DFT results

harmonic transition-state theory on r²SCAN+rVV10//rev-vdW-DF2 gives C2H5* → CH3* + CH2* on Pt(111) (remark: the same calculation in rev-vdW-DF2 missed its lab check on barriers) a log10 of the forward rate coefficient in s⁻¹ at 200 °C of -3.7, a log10 of the forward rate coefficient in s⁻¹ at 300 °C of -0.8, a log10 of the forward rate coefficient in s⁻¹ at 400 °C of 1.3 and a log10 of the reverse rate coefficient in s⁻¹ per surface site at 300 °C, for unit coverages of the reacting species of -0.5. harmonic transition-state theory on optB88-vdW//rev-vdW-DF2 gives the surface step MoHOCl3* + H* → MoOCl3* + H2* on the (110) face of molybdenum (remark: the same calculation in rev-vdW-DF2 missed its lab check on barriers; only an estimate, as no saddle converged) a common logarithm of the rate constant of the forward reaction in s⁻¹ per site, at 200 °C and unit coverages of 4.8, a common logarithm of the rate constant of the forward reaction in s⁻¹ per site, at 300 °C and unit coverages of 6.5, a common logarithm of the rate constant of the forward reaction in s⁻¹ per site, at 400 °C and unit coverages of 7.8 and a log10 of the reverse rate coefficient in s⁻¹ per surface site at 300 °C, for unit coverages of the reacting species of 10.1. harmonic transition-state theory on r²SCAN+rVV10//rev-vdW-DF2 predicts that the reaction Ru(hfac)2(CO)2* → Ru(hfac)2(CO)* + CO* on Ru(0001) (hfac: hexafluoroacetylacetonate) (remark: the same calculation in rev-vdW-DF2 missed its lab check on barriers) has a log10 of the forward rate coefficient in s⁻¹ at 200 °C of 7.6, a log10 of the forward rate coefficient in s⁻¹ at 300 °C of 8.6, a log10 of the forward rate coefficient in s⁻¹ at 400 °C of 9.3, a log10 of the reverse rate coefficient in s⁻¹ per surface site at 300 °C, for unit coverages of the reacting species of -7.7 and a log10 of the reaction probability per incident gas molecule at 300 °C of 0.0. harmonic transition-state theory on r²SCAN+rVV10//rev-vdW-DF2 predicts that the reaction Ni(Me-amd)2* + H* → Ni(Me-amd)* + HMe-amd* on Al/Ni-terminated NiAl(110) (HMe-amd: N,N'-dimethylacetamidine, Me-amd: N,N'-dimethylacetamidinate) (remark: the same calculation in rev-vdW-DF2 missed its lab check on barriers; the saddle is only one stage's, and another may be higher; DFT didn't follow the whole path) has a common logarithm of the rate constant of the forward reaction in s⁻¹ per site, at 200 °C and unit coverages of -0.6, a common logarithm of the rate constant of the forward reaction in s⁻¹ per site, at 300 °C and unit coverages of 1.7, a common logarithm of the rate constant of the forward reaction in s⁻¹ per site, at 400 °C and unit coverages of 3.3 and a log10 of the reverse rate coefficient in s⁻¹ per surface site at 300 °C, for unit coverages of the reacting species of 7.0. harmonic transition-state theory on rev-vdW-DF2 predicts that cyclo[CH(O)CHCHCHCH]* → C5H5* + O* on the Rh(111) surface (remark: this method missed its lab check on barriers) has a log10 of the forward rate coefficient in s⁻¹ at 200 °C of 7.3, a log10 of the forward rate coefficient in s⁻¹ at 300 °C of 8.3, a log10 of the forward rate coefficient in s⁻¹ at 400 °C of 9.0 and a log10 of the reverse rate coefficient in s⁻¹ per surface site at 300 °C, for unit coverages of the reacting species of -0.8. harmonic transition-state theory on rev-vdW-DF2 predicts that the splitting of surface-bound SiI3OCH(CH2N(CH3)2)(CH3) into surface-bound SiI2OCH(CH2N(CH3)2)(CH3) and one iodine adatom on the NiSi(111) face terminated by both nickel and silicon (remark: this method missed its lab check on barriers; it probably has a faster way to split) has a log10 of the forward rate coefficient in s⁻¹ at 200 °C of 10.4, a log10 of the forward rate coefficient in s⁻¹ at 300 °C of 10.9, a log10 of the forward rate coefficient in s⁻¹ at 400 °C of 11.2, a log10 of the reverse rate coefficient in s⁻¹ per surface site at 300 °C, for unit coverages of the reacting species of -2.7 and a log10 of the reaction probability per incident gas molecule at 300 °C of 0.0. harmonic transition-state theory on RPBE//rev-vdW-DF2 predicts that the elementary step SiF2I2* + * → SiFI2* + F* on C54-TiSi2(111) with Si termination (remark: a lower path, on which other bonds change too, may exist; only an estimate, as no saddle converged; the reactant is unbound in this method, so this means little) has a log10 of the forward rate coefficient in s⁻¹ at 200 °C of 1.7, a log10 of the forward rate coefficient in s⁻¹ at 300 °C of 3.7 and a log10 of the forward rate coefficient in s⁻¹ at 400 °C of 5.1. harmonic transition-state theory on RPBE//rev-vdW-DF2 predicts that the reaction AlH3I* → AlH2I* + H* on Al-terminated θ-CuAl2(001) has a log10 of the forward rate coefficient in s⁻¹ at 200 °C of 9.0, a log10 of the forward rate coefficient in s⁻¹ at 300 °C of 9.8, a log10 of the forward rate coefficient in s⁻¹ at 400 °C of 10.4 and a log10 of the reverse rate coefficient in s⁻¹ per surface site at 300 °C, for unit coverages of the reacting species of 11.5. harmonic transition-state theory on rev-vdW-DF2 predicts that Ta(NH2)I4_ad + H_ad → Ta(NH2)I3_ad + HI_ad on TaN(10-11) (ε phase, N-terminated) (remark: this method missed its lab check on barriers; close to its periodic image, so may depend on the cell's size; the barrier may be far too high, as the path may not begin at the reactant's lowest pose; no saddle, and the path may rise further) has a common logarithm of the rate constant of the forward reaction in s⁻¹ per site, at 200 °C and unit coverages of -21.5, a common logarithm of the rate constant of the forward reaction in s⁻¹ per site, at 300 °C and unit coverages of -15.5, a common logarithm of the rate constant of the forward reaction in s⁻¹ per site, at 400 °C and unit coverages of -11.2 and a log10 of the reverse rate coefficient in s⁻¹ per surface site at 300 °C, for unit coverages of the reacting species of -5.6. harmonic transition-state theory on rev-vdW-DF2 predicts that N,N'-dimethylacetamidinate (Me-amd) dissociation Al(Me-amd)Cl2* → AlCl2* + Me-amd* on Al/Rh-terminated RhAl(110) (Me-amd: N,N'-dimethylacetamidinate) (remark: this method missed its lab check on barriers) has a log10 of the forward rate coefficient in s⁻¹ at 200 °C of 11.6, a log10 of the forward rate coefficient in s⁻¹ at 300 °C of 11.9, a log10 of the forward rate coefficient in s⁻¹ at 400 °C of 12.1 and a log10 of the reaction probability per incident gas molecule at 300 °C of 0.0. harmonic transition-state theory on RPBE//rev-vdW-DF2 gives the dissociation of cyclo[CH2CH2CH2CH2CHCH]* into cyclo[CH2CH2CH2CHCHCH]* and H* on the Si-terminated (112) surface of tetragonal WSi2 a log10 of the forward rate coefficient in s⁻¹ at 200 °C of 8.0, a log10 of the forward rate coefficient in s⁻¹ at 300 °C of 8.9, a log10 of the forward rate coefficient in s⁻¹ at 400 °C of 9.6, a log10 of the reverse rate coefficient in s⁻¹ per surface site at 300 °C, for unit coverages of the reacting species of 5.5 and a log10 of the reaction probability per incident gas molecule at 300 °C of -6.7. harmonic transition-state theory on r²SCAN+rVV10//rev-vdW-DF2 predicts that surface decomposition of SiClN(CH3)2* to SiN(CH3)2* + Cl* on the Si termination of CoSi2(111) (remark: the same calculation in rev-vdW-DF2 missed its lab check on barriers; no saddle was found on the path) has a log10 of the forward rate coefficient in s⁻¹ at 200 °C of 7.3, a log10 of the forward rate coefficient in s⁻¹ at 300 °C of 8.8, a log10 of the forward rate coefficient in s⁻¹ at 400 °C of 9.8 and a log10 of the reverse rate coefficient in s⁻¹ per surface site at 300 °C, for unit coverages of the reacting species of 8.2.